Computed values

| compound | case | theory | remark | shortest bond length Zr-O [Å] | longest bond length Zr-O [Å] | bond length Zr-F (to the adsorbate) [Å] |
|---|---|---|---|---|---|---|
| pristine monoclinic ZrO2(-111) | surface Zr atom (bonded to 7 O, and to F of the adsorbate; 1.6 Å below the adsorbate-free surface's top heavy atom) beside reacted SiF4 (split into F3Si (on O and Zr) and F (on Zr)), adsorbed at an areal density of 0.75/nm² | r2SCAN+rVV10 | other products may be lower | 2.04 | 2.30 | 2.65 |